Al1 Ga3 In2 Sb6 in C222, no. 21 by r2SCAN (remark: doubtful: it includes the strain energy of another functional's geometry) → energy of mixing ΔE_mix (reference states: InGaSb₂ and AlGaSb₂, both in space group C222) -7.695 meV/atom